{"formula": "zinc indium tin phosphide (ZnIn2SnP4)", "sg": "I-42m", "case": "tin vacancy", "xc": "r²SCAN with HSE06 band edges", "ZPL of the conduction-band-to-defect transition (initial charge state +2) [eV]": 0.87, "Franck–Condon shift for electron capture at charge +2 [eV]": 0.52, "mean energy of the phonons coupled to electron capture by a center of charge +2 [meV]": 12, "lower-bound estimate of the Huang–Rhys parameter S for electron trapping in charge state +2": 44.6, "classical barrier for nonradiative electron capture in the +2 charge state [eV]": 0.06}
{"formula": "ordered InAs0.25P0.75", "sg": "Amm2", "case": "oxygen-for-phosphorus substitution, 4d position, fractional coordinates 0, 0.25, 0.62", "xc": "r²SCAN+rVV10 with HSE06 band edges", "zero-phonon transition energy for hole capture by the q = 0 defect [eV]": 0.89, "E_rel (h⁺ capture at q = 0) [eV]": 0.13, "average phonon energy for hole capture in charge state 0 [meV]": 24, "lower bound on the Huang–Rhys factor S for hole capture in charge state 0": 5.4, "classical barrier ΔEb for non-radiative hole capture in the 0 charge state [eV]": 1.10, "Eem (radiative h⁺ capture, initial charge 0) [eV]": 0.76}